First-principles data

Within DFT (r2SCAN), a neutral Mg vacancy (V_Mg) (site 2 of 2) in Mg₂HfSnO₆ (R3, no. 146) (supercell size: 40 atoms) is found to have a net spin moment of the cell of 2 μB and a largest spin moment on one atom of 0.323 μB. Within DFT (r2SCAN), a Se substitutional on Te (Se_Te) in Sc₇Te (Cmcm, no. 63) (1 out of 4) is found to have a lattice constant a of 3.610 Å, a lattice constant b of 11.54 Å, a lattice constant c of 18.50 Å, a mean distance from the doped site to its 11 nearest neighbours of 3.076 Å and a change in volume per atom of -1.234 %.